Computed values

ordered Cd0.5Zn0.5S in #115 | PBE (remark: doubtful: it includes the strain energy of another functional's geometry) | energy relative to the Pm structure -10.97 meV/atom